First-principles data

DFT (r2SCAN) run on MgPtIn (Pnma), (100) surface finished: vacuum work function = 3.37 eV
DFT (r2SCAN) run on Ti₂Cu₃ (No. 129) finished: mass density = 7.02 g/cm³, decomposition energy ΔE_d (compound minus competing phases) = 2 meV per atom, energy of cohesion = 4.34 eV per atom, electronic DOS g(E_F) = 0.31 per eV per atom
evGW0 run on Rh2O3(II)-type indium sesquioxide finished: computed band gap = 2.81 eV; vs observed: In2O3 (bixbyite, Ia-3): band gap 2.9 eV
r²SCAN+rVV10 run on lithium tetracyanoborate(211) surface (No. 215) finished: E_surf = 0.33 J m⁻²